Simulation summary

Crystal; Symmetry; Method; Result
Ta₄CN₃; Cmmm; DFT (PBE); density of states within about 0.2 eV of the Fermi level 0.346 states/eV per atom
barium iron oxide BaFeO₃; P6₃/mmc; DFT-LDA; "density of states within about 0.2 eV of the Fermi level 0.308 states/eV per atom; spin polarisation near the Fermi level -99.30 %; largest spin moment on one atom 1.671 μB"